DFT results

compound, case, theory, remark, C_Q(¹⁷O) [MHz]
amorphous-phase InGaZnO4, "O atom (bonded to 3 In; 3.08 Å from the defect) at an O vacancy (charge 0; the missing O was bonded to 3 In and 1 Zn; nearest metals In at 1.3 Å, In at 2.1 Å, Zn at 2.2 Å, In at 2.9 Å and Ga at 3.0 Å)", HSE06 on r2SCAN geometries, such values missed their lab check; a learned potential made the glass, 4.97